Computed values

gaseous [ZnBr2]2 (name: zinc dibromide dimer) was studied in binary-encounter-Bethe (BEB) theory on Hartree-Fock orbitals with an ωB97M-V threshold (remark: not checked against measurements), where its total electron-impact ionization cross section at 100 eV equals 18.6 Å², its total electron-impact ionization cross section at 200 eV equals 14.7 Å², its total electron-impact ionization cross section at 500 eV equals 8.91 Å² and its total electron-impact ionization cross section at 1000 eV equals 5.56 Å². Within PBEsol on HSE06 geometries, the N self-interstitial (N$_{i}$) in BN in F$\bar{4}$3m, no. 216 (q = 0, S = 1/2, point group approx. D2) is found to have a net spin on all the B atoms of 0.12 electrons and a net spin on all the N atoms of 0.88 electrons. AlMe2Cl adsorbed on AlN(10-10), with one F on each top Al and one H on each top N (adsorbed without dissociation, 1.08/nm²) was studied in r²SCAN+rVV10, where its net Bader charge on the adsorbate equals 0.08 e and its vacuum level shift on adsorption equals 0.18 eV. the InH$_{2}$ + Cl⁺ + 2e⁻ channel in the electron ionization of gas-phase InH$_{2}$Cl was studied in B2GP-PLYP-D3(BJ)//ωB97X-D3(BJ) (remark: not checked against measurements), where its thermochemical threshold energy at 0 K equals 17.06 eV. an adlayer of CN on the Si-terminated (011) surface of MnP-type RhSi (lattice parameters b < a < c) (1.58 nm² of surface per periodic cell) was studied in rev-vdW-DF2 (remark: not checked against measurements; the surface itself rearranges; at best metastable in rev-vdW-DF2; may be far too high, as forms that rebuild the surface were set aside), where its mean formation energy per adsorbate (12.6 per nm², against CH4(g), NH3(g) and H2(g)) equals 3.30 eV. Within optB88-vdW//rev-vdW-DF2, the rearrangement of Ti(NH$_{2}$)F$_{2}$* into Ti(HF)(NH)F* on the N/Ti termination of TiN(100) (remark: the same calculation in rev-vdW-DF2 missed its lab check; only an estimate, as no saddle converged) is found to have an activation barrier from the adsorbed reactant of 2.32 eV. An O atom (bonded to 3 Al at 1.79 to 1.96 Å and 1 Hf at 2.39 Å; 1.9 Å into the amorphous Al2O3 from the interface) in a stack of HfO$_{2}$ on Al$_{2}$O$_{3}$ (both amorphous) was studied in HSE06 (remark: one small model of the interface), where its intrinsic-atomic-orbital (IAO) charge of O (ground state) equals -0.87 e. a polar Pca2_1 Hf$_{0.5}$Zr$_{0.5}$O$_{2}$(001) slab between the (110) faces of two tungsten electrodes shorted together (8-cation-plane ordered alloy film, ε$_{biaxial}$ = +2%, W (bcc) strained to match, abrupt contacts, single-domain state, P vs. cubic fluorite) was studied in r²SCAN+rVV10 (remark: not checked against measurements), where its out-of-plane electric field in the film (negative if it opposes the polarization) equals 2.0 MV/cm. Within RPBE//rev-vdW-DF2, *Mo(NH$_{3}$)F$_{6}$ → *MoF$_{6}$ + *NH$_{3}$ on β-Mo$_{2}$N(001) (Mo/N-terminated) (remark: this method puts whole depositions too far uphill; the program warned about an electronic state) is found to have a reaction energy (each species adsorbed separately) of 0.17 eV. Within RPBE//r²SCAN+rVV10, the reaction H* + H* → H2(g) (recombinative desorption) at the two atoms of one dimer (Ge-H and Ge-H) on H-covered Si(001)-2×1, with its top three layers of Ge (cell cross-section 2.36 nm² parallel to the surface) (remark: r2SCAN+rVV10 missed its lab check on barriers; a higher saddle may lie on the way; other bonds change too; the surface rearranged as it relaxed) is found to have an activation barrier of 2.01 eV and a reverse barrier (from the adsorbed products) of 1.17 eV. Within PBE0-D3(BJ), the gas-phase reaction Hf(OEt)4 + H2S → Hf(OEt)3(SH) + EtOH (remark: not checked against measurements) is found to have a reaction enthalpy at 298 K of 27.1 kJ/mol and a reaction entropy at 298 K and 1 bar of 7 J/(mol K). An O vacancy with added F (charge +1; 0.8 Å into the amorphous InGaZnO4 from the interface; nearest its centre are F at 0.0 Å, Zn at 2.0 Å and Ga at 2.1 Å) in a stack of HfO$_{2}$ on InGaZnO$_{4}$ (both amorphous) was studied in PBEsol on HSE06 geometries (remark: atoms' shifts narrowly missed their lab check; one small model of the interface; includes a wider rearrangement of the stack; atoms move off their sites), where its initial-state Zn 2p binding-energy shift caused by the defect (one atom 2.0 Å from the defect's centre) equals 0.02 eV, its initial-state Ga 2p binding-energy shift caused by the defect (one atom 2.1 Å from the defect's centre) equals 0.25 eV, its initial-state Hf 4f binding-energy shift caused by the defect (one atom 2.3 Å from the defect's centre) equals 0.27 eV, its initial-state O 1s binding-energy shift caused by the defect (one atom 2.5 Å from the defect's centre) equals 0.25 eV, its initial-state O 1s binding-energy shift caused by the defect (one atom 2.7 Å from the defect's centre, the lower in value of 2 sorts there) equals 0.17 eV and its initial-state O 1s binding-energy shift caused by the defect (one atom 2.7 Å from the defect's centre, the higher in value of 2 sorts there) equals 0.28 eV. gaseous Ni(CO)3(PMe3) (name: tricarbonyl(trimethylphosphine)nickel) was studied in ωB97M-V without VV10//ωB97X-D3(BJ) (remark: not checked against measurements), where its mean static electronic polarizability equals 20.5 Å³. Within HSE06-D3(BJ)//r²SCAN+rVV10, the reaction MoCl5 → MoCl5* (between the inhibitors) at a full inhibitor layer of aniline (bound by aniline + OH* → C6H6N* + H2O; 3.6 per nm²) on OH-covered wurtzite CoO(0001) (5.7 bridging OH/nm²) as a model for the native oxide on Co (cell footprint 1.40 nm²) (remark: not checked against measurements) is found to have a reaction energy (from the separated reactants to the adsorbed products) of -2.77 eV. Within B2GP-PLYP-D3(BJ)//ωB97X-D3(BJ), the gas-phase dissociative ionization e⁻ + AuMe(C2H4) → Au(C2H4) + CH3⁺ + 2 e⁻ (remark: not checked against measurements) is found to have a thermochemical threshold energy at 0 K of 13.07 eV. Within LC-ωPBE-D3(BJ)/SMD//B3LYP-D4, the aqueous cleavage of the B-N bond of B(NH2)(OH)-NHB(NH2)2 (a cluster model of boron nitride) by HF with H3O⁺ (3 extra explicit H2O, [preassociated etchant] = 1 M, associative mechanism) (remark: this method missed its lab check; no saddle was found, so a constrained structure stands in for it) is found to have a Gibbs energy of the third transition state relative to the separated reactants (B-N breaks, 25 °C) of -9.3 kJ/mol.